Computed values

* hexagonal gallium mononitride, complex formed by a S-for-N substitution and F at an interstitial site, charge 0, Cs symmetry, local vibrational mode: the 3rd highest of 7, mostly of atoms other than the defect's F, in a phonon gap: RPBE at r2SCAN's lattice (remark: its lab check passed, but had no case like this) harmonic wavenumber 511 cm-1
* Ru(0001) with no preadsorbed species, band of the skeletal bend at W bonded to five F and three Ru (mixed with the Ru-F stretch of F bonded to Ru and W; the higher in wavenumber of 2 such; one mode per cell) at the reacting site after the step WF6 → WF5* + F*, 1.0 nm² surface cell: r2SCAN+rVV10 (remark: such values missed their lab check in r2SCAN+rVV10; the product may have lower forms) harmonic wavenumber 359 cm-1
* hydroxylated (101) face of α-cristobalite SiO₂ with 4.9 OH nm⁻² present as single silanols, band of the O-H stretch of OH bonded to Hf (mixed with the O-H stretch of OH bonded to Hf and In; one mode per cell) at the reacting site after the step Hf-O-H* + InMe3 → Hf-O-InMe2* + CH4 (earlier: HfCl4 binds at O-H and loses Cl as HCl, then H2O replaces the grafted group's Cl with OH, releasing HCl (three times)), 1.6 nm² surface cell: PBEsol (remark: such values missed their lab check in r2SCAN+rVV10; noisy force constants; the product may have lower forms) harmonic wavenumber 3749 cm-1
* (0001)-oriented β-Si₃N₄ with 6.0 NH₂ and 6.0 NH surface species per nm², band of the bend of CH bonded to two C and Ru (mixed with the skeletal bend at CH bonded to two C and Ru; the 4th highest in wavenumber of 4 such; 6 modes per cell) at the reacting site after the step N-H* + Ru(EtCp)(dmpd) → N-Ru(EtCp)* + Hdmpd (dmpd = 2,4-dimethylpentadienyl), 1.5 nm² surface cell: r2SCAN+rVV10 (remark: such values missed their lab check in r2SCAN+rVV10; the product may have lower forms) harmonic wavenumber (intensity-weighted mean) 861 cm-1, harmonic wavenumber with D in place of H 695 cm-1
* hydroxylated wurtzite ZnO(0001) surface at a bridging OH coverage of 5.6 nm⁻², band of the bend of OH bonded to Zn (one mode per cell) at the reacting site after the step O-H* + HfCl4 → O-HfCl3* + HCl, 1.1 nm² surface cell: rev-vdW-DF2 (remark: such values missed their lab check in r2SCAN+rVV10; the slab has an unscreened polarization field; the product may have lower forms) harmonic wavenumber 718 cm-1
* hydroxylated alpha-Al₂O₃ (0001) carrying 15.3 × 10¹⁴ bridging OH/cm², band of the symmetric Mo-F stretch of F bonded to Mo (mixed with the Al-O stretch of OH bonded to two Al; bend of OH bonded to two Al; one mode per cell) at the reacting site before the step O-H* + O-MoF5* → (O)2MoF4* + HF (earlier: MoF6 binds at O-H and loses F as HF), 1.4 nm² surface cell: rev-vdW-DF2 (remark: such values missed their lab check in r2SCAN+rVV10; less sure, as it couples to atoms that were held) harmonic wavenumber 668 cm-1
* W(110) with no preadsorbed species, band of the Mo-Cl stretch of Cl bonded to Mo (one mode per cell) at the reacting site before the step MoO2Cl* → MoO2* + Cl* (earlier: MoO2Cl2 dissociates at its bond to Cl), 1.1 nm² surface cell: rev-vdW-DF2 (remark: such values missed their lab check in r2SCAN+rVV10; other bonds also changed, which the equation doesn't show) harmonic wavenumber 368 cm-1
* bare Rh(111), band of the antisymmetric Mo-F stretch of F bonded to Mo and Rh (the lower in wavenumber of 2 such; one mode per cell) at the reacting site after the step MoF6 → MoF5* + F*, 1.0 nm² cell: PBEsol (remark: such values missed their lab check in r2SCAN+rVV10; the product may have lower forms) harmonic wavenumber 394 cm-1
* 2H-MoS2 (P63/mmc), O on S's site next to Ti on Mo's site, 2H polytype, at the measured lattice, charge 0, Cs symmetry, local vibrational mode: the highest of 4: PBEsol harmonic wavenumber 549 cm-1
* hydroxylated bixbyite Y₂O₃(111) surface with 3.1 bridging OH/nm², band of the umbrella of CH3 bonded to Si (3 modes per cell) at the reacting site after the step O-H* + SiMe3(NMe2) → O-SiMe3* + HNMe2, 1.9 nm² surface cell: rev-vdW-DF2 (remark: such values missed their lab check in r2SCAN+rVV10; the product may have lower forms) harmonic wavenumber (intensity-weighted mean) 1227 cm-1
* AlN(10-10), with one F on each top Al and one H on each top N, band of the antisymmetric Al-N stretch of NH bonded to three Al (7 modes per cell), 0.9 nm² cell: PBEsol harmonic wavenumber (intensity-weighted mean) 638 cm-1
* Si (001) (2×1 phase, H-capped elsewhere), band of the antisymmetric deformation of GeH3 bonded to Si (mixed with the antisymmetric deformation of GeH3 bonded to Sn; 2 modes per cell) at the reacting site after the step Ge2H6(g) → GeH3* + GeH3* (at the two atoms of one dimer (bare Si and bare Sn)), 2.4 nm² surface cell: r2SCAN+rVV10 (remark: the product may have lower forms) harmonic wavenumber (intensity-weighted mean) 876 cm-1, harmonic wavenumber with D in place of H 622 cm-1
* zinc-blende InP (F-43m), Mg on In's site next to P on In's site, charge +1, Cs symmetry, local vibrational mode: the 5th highest of 12 found about its light atoms: r2SCAN (remark: further local modes may be missing; may lie within the host's longitudinal optical band) harmonic wavenumber 360 cm-1, harmonic wavenumber (²⁶Mg in place of ²⁴Mg at the defect's Mg) 356 cm-1
* hydroxylated monoclinic HfO₂(-111) with terminal and bridging OH densities of 2.3 and 2.3 nm⁻² respectively, band of the bend of SiH bonded to Hf and two O (mixed with the antisymmetric Hf-O stretch of O bonded to three Hf and Si; wag of H bonded to Hf and Si; one mode per cell) at the reacting site after the step O-H* + SiH3(NSi2H6) → O-SiH3* + disilazane, 1.3 nm² surface cell: r2SCAN+rVV10 (remark: such values missed their lab check in r2SCAN+rVV10; the product may have lower forms; less sure, as it couples to atoms that were held) harmonic wavenumber 672 cm-1, harmonic wavenumber with D in place of H 608 cm-1
* zinc-blende gallium monoarsenide, complex formed by a C-for-As substitution and a Si-for-Ga substitution, charge 0, C3v symmetry, local vibrational mode: the highest of 4, shared by the defect's C and Si: HSE06 at r2SCAN's lattice harmonic wavenumber (64-site cell, one k-point) 664 cm-1
* α-quartz germanium(IV) oxide (P3₁21), complex formed by a F-for-O substitution and H at an interstitial site, charge 0, C1 symmetry, local vibrational mode: the highest of 3, mainly a stretch of Ge-H: HSE06 at r2SCAN's lattice harmonic wavenumber 2359 cm-1
* Mo(110) with no preadsorbed species, band of the symmetric Mo-Si stretch of SiH bonded to four Mo (one mode per cell) at the reacting site after the step SiH3* → SiH2* + H* (earlier: SiH4 dissociates at its bond to H), 1.1 nm² surface cell: rev-vdW-DF2 (remark: such values missed their lab check in r2SCAN+rVV10; the product may have lower forms) harmonic wavenumber 367 cm-1
* otherwise H-covered Ge(110), band of the symmetric B-H stretch of BH2 bonded to two Ge (one mode per cell) at the reacting site after the step B2H6(g) → BH3* + BH3(g) (at two bonded surface atoms (bare Ge and bare Ge)), 1.4 nm² cell: r2SCAN+rVV10 (remark: the product may have lower forms) harmonic wavenumber 2538 cm-1, anharmonic wavenumber (Morse estimate) 2436 cm-1, harmonic wavenumber with D in place of H 1829 cm-1
* bare amorphous-InGaZnO₄ surface, band of the antisymmetric Al-C stretch of CH3 bonded to Al (mixed with the skeletal bend at Al bonded to two C and two O; one mode per cell) at the reacting site before the step AlMe2* → AlMe* + Me* (earlier: AlMe3 monomer dissociates at its bond to Me), 1.2 nm² surface cell: rev-vdW-DF2 (remark: such values missed their lab check in r2SCAN+rVV10; one small patch, and a learned potential made the glass) harmonic wavenumber 654 cm-1
* HfZrO4 (Pc), W on Hf's site next to interstitial H, polar orthorhombic phase, Hf and Zr in alternate (001) planes, charge 0, C1 symmetry, local vibrational mode: the 3rd highest of 3: r2SCAN harmonic wavenumber 1209 cm-1, harmonic wavenumber (D in place of the defect's H) 880 cm-1
* 4H-SiC (P63mc), interstitial C next to interstitial O, 4H polytype, charge -1, Cs symmetry, local vibrational mode: the highest of 5 found about its light atoms, mainly a stretch of C-C: r2SCAN harmonic wavenumber 1400 cm-1, harmonic wavenumber (¹³C in place of ¹²C at the defect's C) 1383 cm-1, harmonic wavenumber (¹³C in place of ¹²C at a C 1.41 Å from the defect's C) 1365 cm-1
* zinc-blende SiGe (F-43m), complex formed by F at an interstitial site and O at an interstitial site, an ordered alloy, charge +1, Cs symmetry, local vibrational mode: the highest of 5, mainly a stretch of Si-O: HSE06 at r2SCAN's lattice harmonic wavenumber (64-site cell, one k-point) 985 cm-1
* bixbyite In2O3 (Ia-3), S on O's site, charge 0, C1 symmetry, local vibrational mode: the only one, mainly a stretch of In-S, in a phonon gap: HSE06 at r2SCAN's lattice (remark: its lab check passed, but had no case like this; may lie within the host's longitudinal optical band) harmonic wavenumber 272 cm-1